DFT results

| Crystal | Case | Method | Remark | Result |
|---|---|---|---|---|
| wurtzite AlN with Ca on 8.33% of the cation sites and Ti on 8.33% of the cation sites | (0001) film at -1% biaxial strain, one quasi-random Al40Ca4Ti4N48 cell | r2SCAN+rVV10 | - | mean Born effective charge of Al (perpendicular to c) 2.58 e; mean Born effective charge of Al (along c) 2.72 e; mean Born effective charge of Ca (perpendicular to c) 2.19 e; mean Born effective charge of Ca (along c) 2.38 e; mean Born effective charge of Ti (perpendicular to c) 3.47 e; mean Born effective charge of Ti (along c) 3.87 e |
| P42/nmc tetragonal HfO2, Al on 12.5% of cation sites, compensating O vacancies on 3.12% of O sites | lattice-matched to the polar phase's (001) plane under -2% biaxial strain, own minimum-energy orientation, cation disorder from a single Hf28Al4O62 SQS | r2SCAN+rVV10 | the tetragonal cell is distorted, and is tetragonal only on average | mean Born effective charge of Al 3.09 e; mean Born effective charge of Hf 5.10 e; mean Born effective charge of O -2.50 e |
| wurtzite Al0.75Sc0.25N doped with 2.08% Y on the cation sites | stress-free, Al35Sc12YN48 SQS supercell, one configuration | r2SCAN+rVV10 | - | mean Born effective charge of Al (perpendicular to c) 2.61 e; mean Born effective charge of Al (along c) 2.73 e; mean Born effective charge of Sc (perpendicular to c) 2.98 e; mean Born effective charge of Sc (along c) 3.25 e; mean Born effective charge of Y (perpendicular to c) 3.24 e; mean Born effective charge of Y (along c) 3.25 e |
| polar orthorhombic (Pca21) HfO2 with Al on 18.8% of the cation sites and compensating vacancies on 4.69% of the O sites | stress-free, one quasi-random Hf26Al6O61 cell | r2SCAN+rVV10 | the polar phase is strongly distorted | mean Born effective charge of Al 3.22 e; mean Born effective charge of Hf 5.07 e; mean Born effective charge of O -2.48 e |
| wurtzite AlN with La on 8.33% of the cation sites | stress-free, one quasi-random Al44La4N48 cell | r2SCAN+rVV10 | - | mean Born effective charge of Al (perpendicular to c) 2.57 e; mean Born effective charge of Al (along c) 2.72 e; mean Born effective charge of La (perpendicular to c) 3.83 e; mean Born effective charge of La (along c) 3.86 e; mean Born effective charge of N (perpendicular to c) -2.68 e; mean Born effective charge of N (along c) -2.81 e |
| wurtzite AlN doped with 8.33% Sc on the cation sites | (0001) film, biaxial strain ε = +2%, one quasi-random cation arrangement in an Al44Sc4N48 cell | r2SCAN+rVV10 | - | mean Born effective charge of Al (perpendicular to c) 2.56 e; mean Born effective charge of Al (along c) 2.74 e; mean Born effective charge of Sc (perpendicular to c) 2.91 e; mean Born effective charge of Sc (along c) 3.24 e; mean Born effective charge of N (perpendicular to c) -2.59 e; mean Born effective charge of N (along c) -2.78 e |
| wurtzite Al0.75Sc0.25N doped with 16.7% La on the cation sites | (0001) film, biaxial strain ε = -3%, one quasi-random cation arrangement in an Al28Sc12La8N48 cell | r2SCAN+rVV10 | - | mean Born effective charge of Al (perpendicular to c) 2.65 e; mean Born effective charge of Al (along c) 2.75 e; mean Born effective charge of La (perpendicular to c) 3.90 e; mean Born effective charge of La (along c) 4.01 e; mean Born effective charge of Sc (perpendicular to c) 3.16 e; mean Born effective charge of Sc (along c) 3.25 e |
| Al/Ta co-doped tetragonal ZrO2 (P42/nmc) with 3.12% Al and 3.12% Ta on the cation sites | stress-free, Zr30AlTaO64 SQS supercell, one configuration | r2SCAN+rVV10 | - | mean Born effective charge of Al 3.26 e; mean Born effective charge of Zr 5.43 e; mean Born effective charge of Ta 6.33 e; mean Born effective charge of O -2.69 e |
| monoclinic (P21/c) ZrO2 with Al on 6.25% of the cation sites, Ge on 3.12% of the cation sites and compensating vacancies on 1.56% of the O sites | stress-free, one quasi-random Zr29Al2GeO63 cell | r2SCAN+rVV10 | - | mean Born effective charge of Al 3.41 e; mean Born effective charge of Zr 5.23 e; mean Born effective charge of Ge 4.48 e; mean Born effective charge of O -2.59 e |
| Ca and Hf co-doped wurtzite AlN (8.33% and 8.33% of cation sites, respectively) | (0001) film, biaxial strain ε = +2%, one quasi-random cation arrangement in an Al40Ca4Hf4N48 cell | r2SCAN+rVV10 | - | mean Born effective charge of Al (perpendicular to c) 2.58 e; mean Born effective charge of Al (along c) 2.75 e; mean Born effective charge of Ca (perpendicular to c) 2.12 e; mean Born effective charge of Ca (along c) 2.33 e; mean Born effective charge of Hf (perpendicular to c) 3.53 e; mean Born effective charge of Hf (along c) 4.20 e |
| wurtzite Al0.67Sc0.33N doped with 8.33% Y on the cation sites | stress-free, Al28Sc16Y4N48 SQS supercell, one configuration | r2SCAN+rVV10 | - | mean Born effective charge of Al (perpendicular to c) 2.67 e; mean Born effective charge of Al (along c) 2.75 e; mean Born effective charge of Sc (perpendicular to c) 3.01 e; mean Born effective charge of Sc (along c) 3.28 e; mean Born effective charge of Y (perpendicular to c) 3.20 e; mean Born effective charge of Y (along c) 3.37 e |
| wurtzite Al0.67Sc0.33N with Mg on 8.33% of the cation sites and O on 8.33% of the anion sites | stress-free, one quasi-random Al28Sc16Mg4N44O4 cell | r2SCAN+rVV10 | - | mean Born effective charge of Al (perpendicular to c) 2.63 e; mean Born effective charge of Al (along c) 2.72 e; mean Born effective charge of Sc (perpendicular to c) 3.03 e; mean Born effective charge of Sc (along c) 3.30 e; mean Born effective charge of Mg (perpendicular to c) 1.91 e; mean Born effective charge of Mg (along c) 2.13 e |
| Zn and Hf co-doped wurtzite AlN (16.7% and 16.7% of cation sites, respectively) | (0001) film, biaxial strain ε = 0%, one quasi-random cation arrangement in an Al32Zn8Hf8N48 cell | r2SCAN+rVV10 | - | mean Born effective charge of Al (perpendicular to c) 2.63 e; mean Born effective charge of Al (along c) 2.76 e; mean Born effective charge of Zn (perpendicular to c) 1.83 e; mean Born effective charge of Zn (along c) 1.96 e; mean Born effective charge of Hf (perpendicular to c) 3.62 e; mean Born effective charge of Hf (along c) 4.10 e |
| wurtzite AlN doped with 33.3% Sb on the cation sites | stress-free, Al32Sb16N48 SQS supercell, one configuration | r2SCAN+rVV10 | the gap is narrow, which makes responses unsure | mean Born effective charge of Al (perpendicular to c) 2.80 e; mean Born effective charge of Al (along c) 2.91 e; mean Born effective charge of Sb (perpendicular to c) 3.28 e; mean Born effective charge of Sb (along c) 3.71 e; mean Born effective charge of N (perpendicular to c) -2.96 e; mean Born effective charge of N (along c) -3.18 e |
| wurtzite AlN doped with 33.3% La on the cation sites | (0001) film, biaxial strain ε = +1%, one quasi-random cation arrangement in an Al32La16N48 cell | r2SCAN+rVV10 | - | mean Born effective charge of Al (perpendicular to c) 2.64 e; mean Born effective charge of Al (along c) 2.74 e; mean Born effective charge of La (perpendicular to c) 3.84 e; mean Born effective charge of La (along c) 3.93 e; mean Born effective charge of N (perpendicular to c) -3.04 e; mean Born effective charge of N (along c) -3.14 e |
| Zn and V co-doped wurtzite AlN (8.33% and 4.17% of cation sites, respectively) | stress-free, Al42Zn4V2N48 SQS supercell, one configuration | r2SCAN+rVV10 | - | mean Born effective charge of Al (perpendicular to c) 2.60 e; mean Born effective charge of Al (along c) 2.74 e; mean Born effective charge of Zn (perpendicular to c) 1.78 e; mean Born effective charge of Zn (along c) 1.88 e; mean Born effective charge of V (perpendicular to c) 3.04 e; mean Born effective charge of V (along c) 3.52 e |